With r2SCAN+rVV10, we obtain for LiBr3·2H2O (P2/m) a magnetization M of 0.0 Bohr magnetons per atom.